DFT results

With DFT (LDA), we obtain for Pb2ZnI6 in #156 an electron band mass of 0.48 m_0.
Calculations on Au4AgPdSn6 in P3m1 with DFT-PBEsol yield a ΔE_f of -0.24 eV per atom.
Calculations on zinc blende molybdenum mononitride with DFT-PBEsol yield a DOS within ~0.2 eV of E_F of 1.030 states/eV per atom, a Fermi velocity averaged over the Fermi surface of 3.880 10⁵ m/s and an energy per atom referenced to the WC-type structure of 323.3 meV per atom.
With DFT-PBEsol, we obtain for Ba2SnPbO6 in #123 (at 5 GPa) an average volume per atom of 14.4 Å3/atom.